DFT results

Compound	Space group	System	Method	Result
HfPd5In4(1 1 0) surface	#123	7.0 Å thick	HSE06	WF 4.38 eV
AgCu4Al3	#51	Ag_{Al} (q = 0) center (site 1 of 3), supercell size: 32 atoms	LDA	electronic density of states near the Fermi level (within about 0.4 eV) 0.236 states/eV per atom
LaPt4Ni	#162	-	SOGGA11	electronic density of states near the Fermi level (within about 0.4 eV) 0.785 states/eV per atom
ordered GeSe0.25Te0.125S0.625	#8	-	rVV10	formation energy referenced to the Pm phases of Ge4SeTe3 and Ge4SeS3 16.48 meV per atom
Au2Bi3	#194	-	MACE-MPA-0 (machine-learned potential)	formation energy from the elements -0.06 eV/atom
Y3Fe4Si4	#121	Sc_{Y} center, on 1 of 9 sublattice sites	r²SCAN	a 7.088 Å; length of lattice vector c 6.989 Å; average nearest-neighbor distance at the 8-coordinate dopant site 2.835 Å; relative variation of the volume per atom -0.921 %
BaAlSnH	P3m1	-	PBEsol	Debye temperature derived from elastic moduli 296.9 K
Lu2GeSiO7	#8	-	r²SCAN	calculated widest band gap in the vicinity of the Fermi level 4.939 eV; calculated E_LUMO − E_HOMO 4.939 eV